Simulation summary

* HoOBr [P4/nmm]: r²SCAN high-frequency dielectric constant ε_∞ (r2SCAN) 3.97
* Ba2Nb2O5 [Cmmm]: r²SCAN calculated density 6.50 g/cm3, energy relative to the most stable decomposition products 117 meV atom⁻¹, cohesion energy 6.25 eV/atom, DOS(E_F) 0.26 per eV per atom
* FeGaAl [Fdd2], spin-restricted: r²SCAN calculated density 6.72 g/cm3, cohesion energy 3.77 eV/atom
* Sc6Mn3Ni6RuGa2 [C2/m], (11-1) slab: r²SCAN surface energy per unit area 1.90 J/m2
* Cu3VS3 [Cmm2]: r2SCAN+rVV10 magnetic moment 0.01 μ_B/atom
* KAl2SbO6 [P2/m]: r²SCAN cell volume per atom 13.4 A^3/atom
* GeW2O6 [P21/m]: r2SCAN+rVV10 calculated density 6.92 g/cm3, energy relative to the most stable decomposition products 55 meV atom⁻¹, cohesion energy 6.26 eV/atom, DOS(E_F) 0.09 per eV per atom
* GaHfF7 [Pca2_1]: r2SCAN+rVV10 magnetic moment 0.00 μ_B/atom